With PBEsol (partly with r2SCAN force constants) + T-matrix and Boltzmann transport, we obtain for a Cr(i) center in zinc-blende SiC (1 × 10^20 defects per cm^3, each with charge +1 and 5 unpaired electrons, no phonon scattering by free carriers) (remark: the same calculation in r2SCAN missed its lab check on dopants that give free carriers; the defect's scattering is probably a little low; leaves out scattering by the defect's spin or reorientation; may not be converged in the phonon mesh) a lattice thermal conductivity at 300 K (free paths limited by boundaries to 20 nm) of 26.6 W/(m K), a lattice thermal conductivity at 300 K (free paths limited by boundaries to 100 nm) of 54.7 W/(m K) and a lattice thermal conductivity at 300 K (free paths limited by boundaries to 1000 nm) of 97.1 W/(m K). With PBEsol (partly with r2SCAN force constants) + T-matrix and Boltzmann transport, we obtain for a N(i) center in zinc-blende Ge0.5Si0.5 (space group F-43m) (ordered host, 1×10²⁰ defects per cm³ in charge state +1, excluding free-carrier scattering) (remark: the same calculation in r2SCAN missed its lab check on dopants that give free carriers; rough, as its electronic state depends on the k-points; the real, disordered material conducts heat much less well; rough, as an atom is too loosely held to be harmonic; the force constants are rough) a lattice thermal conductivity at 300 K (free paths limited by boundaries to 20 nm) of 7.05 W/(m K), a lattice thermal conductivity at 300 K (free paths limited by boundaries to 100 nm) of 13.7 W/(m K) and a lattice thermal conductivity at 300 K (free paths limited by boundaries to 1000 nm) of 21.4 W/(m K). Calculations on Ca on In's site in bixbyite In2O3 (space group Ia-3) (C2-symmetric In site, charge +1, no free-carrier scattering) with r2SCAN + T-matrix and Boltzmann transport (remark: this method missed its lab check on dopants that give free carriers; the defect's scattering is probably a little low) yield a lattice thermal conductivity at 300 K (1e17 defects/cm³) of 13.4 W/(m K), a lattice thermal conductivity at 300 K (1e18 defects/cm³) of 13.4 W/(m K), a lattice thermal conductivity at 300 K (1e19 defects/cm³) of 13.1 W/(m K), a lattice thermal conductivity at 300 K (1e20 defects/cm³) of 11.0 W/(m K) and a lattice thermal conductivity at 300 K (1e21 defects/cm³) of 6.13 W/(m K). With PBEsol (partly with r2SCAN force constants) + T-matrix and Boltzmann transport, we obtain for a Ba(Ga) center in beta-Ga2O3 (space group C2/m) (1 × 10²⁰ cm⁻³ defects of charge -1 on tetrahedral Ga sites, excluding scattering by free carriers, b < c < a setting) (remark: the same calculation in r2SCAN missed its lab check on dopants that give free carriers; the defect's scattering is probably a little low) a lattice thermal conductivity at 300 K (along a) of 7.65 W/(m K), a lattice thermal conductivity at 300 K (along b) of 12.7 W/(m K) and a lattice thermal conductivity at 300 K (perpendicular to a and b) of 9.91 W/(m K). With HSE06 (partly with r2SCAN force constants) + T-matrix and Boltzmann transport, we obtain for a F(P) center in cubic BP (charge state -1, 1 unpaired electron, off-center F, free-carrier scattering neglected, defect concentration 1×10²⁰ cm⁻³) (remark: the same calculation in r2SCAN missed its lab check on dopants that give free carriers; leaves out scattering by the defect's spin or reorientation; from a small supercell, whose images affect the defect strongly) a lattice thermal conductivity at 300 K (free paths limited by boundaries to 20 nm) of 25.1 W/(m K), a lattice thermal conductivity at 300 K (free paths limited by boundaries to 100 nm) of 50.7 W/(m K) and a lattice thermal conductivity at 300 K (free paths limited by boundaries to 1000 nm) of 85.2 W/(m K). Calculations on Br on As's site in zinc-blende InAs (space group F-43m) (charge +2, no free-carrier scattering, 1e20 defects/cm³) with r2SCAN + T-matrix and Boltzmann transport (remark: this method missed its lab check on dopants that give free carriers; the defect's scattering is probably a little low; the host's gap nearly or wholly closes in this functional) yield a lattice thermal conductivity at 300 K (free paths limited by boundaries to 20 nm) of 2.60 W/(m K), a lattice thermal conductivity at 300 K (free paths limited by boundaries to 100 nm) of 4.76 W/(m K) and a lattice thermal conductivity at 300 K (free paths limited by boundaries to 1000 nm) of 8.31 W/(m K). Calculations on Si on N's site in wurtzite GaN (space group P63mc) (neutral, 1 unpaired electron, 1e20 defects/cm³, averaged over directions) with HSE06 (partly with r2SCAN force constants) + T-matrix and Boltzmann transport (remark: the same calculation in r2SCAN missed its lab check; leaves out scattering by the defect's spin or reorientation; the change in the bonds probably reaches beyond the atoms calculated; from a small supercell, whose images affect the defect strongly) yield a lattice thermal conductivity at 300 K (free paths limited by boundaries to 20 nm) of 14.7 W/(m K), a lattice thermal conductivity at 300 K (free paths limited by boundaries to 100 nm) of 28.4 W/(m K) and a lattice thermal conductivity at 300 K (free paths limited by boundaries to 1000 nm) of 45.2 W/(m K). With HSE06 (partly with r2SCAN force constants) + T-matrix and Boltzmann transport, we obtain for an As(i) center in monoclinic HfO2 (q = +3, defect density 1×10²⁰ cm⁻³, without phonon-carrier scattering, orientational average) (remark: the same calculation in r2SCAN missed its lab check on dopants that give free carriers; the defect's scattering is probably a little low; the host's anharmonic force constants fit less well than usual) a lattice thermal conductivity at 300 K (with only the defect's force-constant change, as if it had no mass) of 9.55 W/(m K). Calculations on a Ti(Ga) center in GaAs (defect charge -1, spin moment 2 μB, phonon-electron scattering not included) with PBEsol (partly with r2SCAN force constants) + T-matrix and Boltzmann transport (remark: the same calculation in r2SCAN missed its lab check on dopants that give free carriers; the defect's scattering is probably a little low; leaves out scattering by the defect's spin or reorientation; from a small supercell, whose images affect the defect strongly; the force constants are rough; sensitive to a small gap between the defect's levels) yield a lattice thermal conductivity at 300 K (1e17 defects/cm³) of 35.9 W/(m K), a lattice thermal conductivity at 300 K (1e18 defects/cm³) of 35.5 W/(m K), a lattice thermal conductivity at 300 K (1e19 defects/cm³) of 32.3 W/(m K), a lattice thermal conductivity at 300 K (1e20 defects/cm³) of 22.2 W/(m K) and a lattice thermal conductivity at 300 K (1e21 defects/cm³) of 10.6 W/(m K). With PBEsol (partly with r2SCAN force constants) + T-matrix and Boltzmann transport, we obtain for a S(N) center in β-Si3N4 (N 2c site on the threefold axis, -1 charge state, free-carrier scattering neglected, directionally averaged) (remark: the same calculation in r2SCAN missed its lab check on dopants that give free carriers; the defect's scattering is probably a little low; this method makes the pure crystal's conductivity far too high) a lattice thermal conductivity at 300 K (1e17 defects/cm³) of 163 W/(m K), a lattice thermal conductivity at 300 K (1e18 defects/cm³) of 160 W/(m K), a lattice thermal conductivity at 300 K (1e19 defects/cm³) of 141 W/(m K), a lattice thermal conductivity at 300 K (1e20 defects/cm³) of 83.3 W/(m K) and a lattice thermal conductivity at 300 K (1e21 defects/cm³) of 33.8 W/(m K). With r2SCAN + T-matrix and Boltzmann transport, we obtain for interstitial H in rutile GeO2 (space group P42/mnm) (charge +1, no free-carrier scattering, 1e20 defects/cm³, averaged over directions) (remark: this method missed its lab check on dopants that give free carriers; the defect's scattering is probably a little low) a lattice thermal conductivity at 300 K (free paths limited by boundaries to 20 nm) of 14.4 W/(m K), a lattice thermal conductivity at 300 K (free paths limited by boundaries to 100 nm) of 25.9 W/(m K) and a lattice thermal conductivity at 300 K (free paths limited by boundaries to 1000 nm) of 39.8 W/(m K). Calculations on an Ir(In) center in ZnInGaO4 (space group R3m) (ordered cell, neutral defect density 1e20 cm⁻³) with PBEsol (partly with r2SCAN force constants) + T-matrix and Boltzmann transport (remark: the same calculation in r2SCAN missed its lab check; the real, disordered material conducts heat much less well) yield a lattice thermal conductivity at 300 K (perpendicular to c) of 24.2 W/(m K) and a lattice thermal conductivity at 300 K (along c) of 16.0 W/(m K).